Computed values

## CaHg, (110)-oriented film, approximately 10 Å thick, with Cd on the outermost Hg sites
PBEsol+D3 results
calculated band gap: 0.0 eV

## niobium monoxide (space group Pm-3m), W(Nb) defect, with 16.7% tungsten
r2SCAN results
lattice constant a: 4.200 Å
mean distance from the doped site to its 4 nearest neighbours: 2.067 Å
change in volume per atom: -1.273 %

## KLaZrSnO6 (space group I-4)
r2SCAN results
formation energy: -3.0 eV per atom

## IrPd2Te6 (space group P-31m)
HISS results
density of states within about 0.2 eV of the Fermi level: 0.241 states/eV per atom

## Sn2Ge3SiN8 (space group R3m), neutral Va(Ge) defect, 28-atom supercell, referenced to the pure elements
HSE06 results
remark: doubtful: it includes the strain energy of another functional's geometry
formation energy: 7.3 eV

## rock-salt ScS (space group Fm-3m), Pd substituting for Sc, 1 in 16
r2SCAN results
remark: doubtful
substitution energy: 2.0 eV

## Mg2Rh2Zn (space group P4/mbm), neutral Mg(Zn) defect, supercell size: 40 atoms
PBEsol results
density of states within about 0.4 eV of the Fermi level: 0.546 states/eV per atom

## Cs2CuBrCl6 (space group I4/mmm), Se(Br) defect, 1/4 substitution
HSE06 results
remark: doubtful: it includes the strain energy of another functional's geometry
substitution energy: 0.0 eV

## Ba4SnGeP4 (space group P2_1)
PBEsol results
energy of mixing from Ba2GeP2 and Ba2SnP2 in the P21/c structure: 6.892 meV/atom

## Ti2Ni (space group Fd-3m), Ag substituting for Ni, 1 in 8
HSE06 results
density of states within about 0.4 eV of the Fermi level: 0.624 states/eV per atom

## ScZrBi (space group P4/nmm)
r2SCAN results
formation energy: -0.6 eV per atom

## Cu (space group R-3m), (10-11) surface, 10.8 Å film
LDA results
work function: 5.0 eV
experimental value: Cu (phase not stated): work function = 4.59 eV (one particular crystal face)

## FeCo3Sn4 (space group Im-3m)
r2SCAN results
density of states within about 0.4 eV of the Fermi level: 0.369 states/eV per atom
spin polarisation near the Fermi level: -16.40 %
largest spin moment on one atom: 1.728 μB

## ZrCd3 (space group Pm-3m), neutral Cd-on-Zr antisite, 32-atom cell
r2SCAN results
mean outward shift of the defect site's first shell of neighbours: 0.021 Å
largest shift of a host atom: 0.021 Å

## strontium molybdate (space group I4_1/amd)
rSCAN results
remark: doubtful: it includes the strain energy of another functional's geometry
formation energy: -2.8 eV per atom
experimental value: SrMoO4 (I41/a): formation enthalpy = -1561.1 kJ/mol, or -2.6966 eV/atom (298 K)

## HfTiMoCo (space group F-43m), neutral Hf-on-Co antisite, 32-atom cell
PBEsol results
density of states within about 0.4 eV of the Fermi level: 0.738 states/eV per atom